According to PBEsol, NaMgBN2 (I-4m2) has a relative permittivity ε_r (electronic contribution, averaged over directions) of 3.100, a direction-averaged n(0) of 1.761 and an optical birefringence (extraordinary minus ordinary) of 0.229.

At the r2SCAN level, ordered HgAl0.5Ga1.5Se2 (Cm, no. 8) shows a relative permittivity ε_r (electronic contribution, averaged over directions) of 6.624 and a direction-averaged n(0) of 2.574.

At the r2SCAN level, MgZn5GeO8 (Immm, no. 71) shows a relative permittivity ε_r (electronic contribution, averaged over directions) of 3.988 and a direction-averaged n(0) of 1.997.

At the r2SCAN level, SrO2 (Immm, no. 71) shows a relative permittivity ε_r (electronic contribution, averaged over directions) of 2.965 and a direction-averaged n(0) of 1.722.

According to PBEsol, La2TeSeO6F2 (P1, no. 1) has a relative permittivity ε_r (electronic contribution, averaged over directions) of 3.176 and a direction-averaged n(0) of 1.782.

According to r2SCAN, BeCuAgSiS4 (I-4, no. 82) has a relative permittivity ε_r (electronic contribution, averaged over directions) of 6.237 and a direction-averaged n(0) of 2.497.

At the PBEsol level, ordered AgCdI2.5Cl0.5 (Cm, no. 8) shows a relative permittivity ε_r (electronic contribution, averaged over directions) of 5.039 and a direction-averaged n(0) of 2.245.

At the r2SCAN level, K3InI4 (I4/mmm, no. 139) (+3% axial strain along [100] at fixed cross-section) shows a relative permittivity ε_r (electronic contribution, averaged over directions) of 3.472 and a direction-averaged n(0) of 1.863.

According to PBEsol, BeTe (P42/mnm, no. 136) has a relative permittivity ε_r (electronic contribution, averaged over directions) of 7.141, a direction-averaged n(0) of 2.672 and an optical birefringence (extraordinary minus ordinary) of -0.053. Experimentally, BeTe (F-43m) has a refractive index of 2.65 (at 589 nm). Experimentally, BeTe (zinc blende, F-43m) has an electronic permittivity of 7 (298 K, infrared reflection).

According to PBEsol, Rb2OsO2F4 (C2/m, no. 12) (sheared by +2.25% between the [010] and [100] axes) (remark: doubtful) has a relative permittivity ε_r (electronic contribution, averaged over directions) of 2.675 and a direction-averaged n(0) of 1.636.

At the AM05+U level, TiPd2O6 (P-31m) (remark: doubtful) shows a relative permittivity ε_r (electronic contribution, averaged over directions) of 14.42 and a direction-averaged n(0) of 3.798.

At the r2SCAN+D4 level, CsSrBiBr6 (P312) (+0.8% biaxial strain in the (11-20) plane) shows a relative permittivity ε_r (electronic contribution, averaged over directions) of 2.874 and a direction-averaged n(0) of 1.695.

At the PBEsol level, ordered PbS0.25Te0.75 (C2/m, no. 12) (remark: doubtful) shows a relative permittivity ε_r (electronic contribution, averaged over directions) of 27.16 and a direction-averaged n(0) of 5.211.

According to HLE16, YTlSe3 (R3m, no. 160) (remark: doubtful) has a relative permittivity ε_r (electronic contribution, averaged over directions) of 10.55 and a direction-averaged n(0) of 3.247.

According to PBEsol, ordered Al0.5In0.5NbO4 (P2, no. 3) has a relative permittivity ε_r (electronic contribution, averaged over directions) of 5.207 and a direction-averaged n(0) of 2.282.

According to PBEsol, Ga3AlP2As2 (R3m) (+1% biaxial strain in the (11-20) plane) (remark: doubtful) has a relative permittivity ε_r (electronic contribution, averaged over directions) of 11.32 and a direction-averaged n(0) of 3.365.